GeSi2Te6 in C2/c / r²SCAN's bands fitted to HSE06's (with spin-orbit coupling) / energy gap Eg of the band structure used, at the HSE06+SOC level: 0.80 eV
Mg4ZnSe5 in Cmc21, temperature: 900, bands: hse06, carriers: holes, doping: 19 / r²SCAN's bands fitted to HSE06's (with spin-orbit coupling) / energy gap Eg of the band structure used, at the HSE06+SOC level: 3.31 eV
Zn₂SbI in I-42d / r²SCAN's bands fitted to HSE06's (with spin-orbit coupling) / energy gap Eg of the band structure used, at the HSE06+SOC level: 1.82 eV
spinel Mg₂GeO₄ / r²SCAN's bands fitted to HSE06's (with spin-orbit coupling) / energy gap Eg of the band structure used, at the HSE06+SOC level: 5.21 eV
Si₂TeS₂ in Cc / r²SCAN's bands fitted to HSE06's (with spin-orbit coupling) / energy gap Eg of the band structure used, at the HSE06+SOC level: 2.18 eV
CaAl₂Sb₂O₇ in R-3, temperature: 900, bands: hse06, carriers: electrons, doping: 19 / r²SCAN's bands fitted to HSE06's (with spin-orbit coupling) / energy gap Eg of the band structure used, at the HSE06+SOC level: 4.42 eV
Na₅CuI₄ in I4/mmm, temperature: 300, bands: hse06, carriers: holes, doping: 19 / r²SCAN's bands fitted to HSE06's (with spin-orbit coupling) / energy gap Eg of the band structure used, at the HSE06+SOC level: 1.76 eV
rucklidgeite (PbBi₂Te₄) in R-3m / r²SCAN's bands fitted to HSE06's (with spin-orbit coupling) / energy gap Eg of the band structure used, at the HSE06+SOC level: 0.18 eV
Y₃AlS₆ in Cmc2₁ / r²SCAN's bands fitted to HSE06's (with spin-orbit coupling) / energy gap Eg of the band structure used, at the HSE06+SOC level: 3.18 eV
Mg₂HgZn₂Se₅ in C2, temperature: 900, bands: hse06, carriers: electrons, doping: 19 / r²SCAN's bands fitted to HSE06's (with spin-orbit coupling) / energy gap Eg of the band structure used, at the HSE06+SOC level: 2.17 eV
CaCd2O3 in Cmcm / r²SCAN's bands fitted to HSE06's (with spin-orbit coupling) / energy gap Eg of the band structure used, at the HSE06+SOC level: 1.90 eV
MgBeSi₂Sb₄ in I-4 / r²SCAN's bands fitted to HSE06's (with spin-orbit coupling) / energy gap Eg of the band structure used, at the HSE06+SOC level: 0.96 eV
spinel MgIn₂S₄ / r²SCAN's bands fitted to HSE06's (with spin-orbit coupling) / energy gap Eg of the band structure used, at the HSE06+SOC level: 2.73 eV
Al2BiP in I-42d / r²SCAN's bands fitted to HSE06's (with spin-orbit coupling) / energy gap Eg of the band structure used, at the HSE06+SOC level: 1.12 eV
OsSbTe in P21/c / r²SCAN's bands fitted to HSE06's (with spin-orbit coupling) / energy gap Eg of the band structure used, at the HSE06+SOC level: 1.50 eV
MgSiAsP in I2₁2₁2₁ / r²SCAN's bands fitted to HSE06's (with spin-orbit coupling) / energy gap Eg of the band structure used, at the HSE06+SOC level: 1.87 eV
GeO in P2₁2₁2₁ / r²SCAN's bands fitted to HSE06's (with spin-orbit coupling) / energy gap Eg of the band structure used, at the HSE06+SOC level: 1.67 eV
MgSb₂Te₄ in R-3m / r²SCAN's bands fitted to HSE06's (with spin-orbit coupling) / energy gap Eg of the band structure used, at the HSE06+SOC level: 0.27 eV
TiNb₃O₆ in R-3 / r²SCAN's bands fitted to HSE06's (with spin-orbit coupling) / energy gap Eg of the band structure used, at the HSE06+SOC level: 1.36 eV
Cu₂Al₂Se₃S in C2 / r²SCAN's bands fitted to HSE06's (with spin-orbit coupling) / energy gap Eg of the band structure used, at the HSE06+SOC level: 2.44 eV
CuMg₂InSe₄ in I-42m, temperature: 600, bands: hse06, carriers: electrons, doping: 19 / r²SCAN's bands fitted to HSE06's (with spin-orbit coupling) / energy gap Eg of the band structure used, at the HSE06+SOC level: 1.84 eV
RhTe6I3 in R-3c / r²SCAN's bands fitted to HSE06's (with spin-orbit coupling) / energy gap Eg of the band structure used, at the HSE06+SOC level: 1.29 eV
ordered Mg₀.₅Zn₀.₅S in I-42d, temperature: 600, bands: hse06, carriers: holes, doping: 19 / r²SCAN's bands fitted to HSE06's (with spin-orbit coupling) / energy gap Eg of the band structure used, at the HSE06+SOC level: 3.96 eV
SrBiO₃ in R3 / r²SCAN's bands fitted to HSE06's (with spin-orbit coupling) / energy gap Eg of the band structure used, at the HSE06+SOC level: 2.90 eV
AgZnGaS₃ in C222, temperature: 300, bands: hse06, carriers: holes, doping: 19 / r²SCAN's bands fitted to HSE06's (with spin-orbit coupling) / energy gap Eg of the band structure used, at the HSE06+SOC level: 2.07 eV
Bi₂Ge₃O₉ in P6₃/m / r²SCAN's bands fitted to HSE06's (with spin-orbit coupling) / energy gap Eg of the band structure used, at the HSE06+SOC level: 4.37 eV
Sr₃InP₃ in Pnma / r²SCAN's bands fitted to HSE06's (with spin-orbit coupling) / energy gap Eg of the band structure used, at the HSE06+SOC level: 1.42 eV
Zn₂GeTe₄ in I-42m / r²SCAN's bands fitted to HSE06's (with spin-orbit coupling) / energy gap Eg of the band structure used, at the HSE06+SOC level: 0.88 eV
Bi2TeS2 in R-3m, temperature: 600, bands: hse06, carriers: electrons, doping: 19 / r²SCAN's bands fitted to HSE06's (with spin-orbit coupling) / energy gap Eg of the band structure used, at the HSE06+SOC level: 0.49 eV
thortveitite-type In₂Ge₂O₇ / r²SCAN's bands fitted to HSE06's (with spin-orbit coupling) / energy gap Eg of the band structure used, at the HSE06+SOC level: 3.89 eV
NaCl-type BaPo / r²SCAN's bands fitted to HSE06's (with spin-orbit coupling) / energy gap Eg of the band structure used, at the HSE06+SOC level: 1.26 eV
Ga₂GeTe in I-42d / r²SCAN's bands fitted to HSE06's (with spin-orbit coupling) / energy gap Eg of the band structure used, at the HSE06+SOC level: 1.14 eV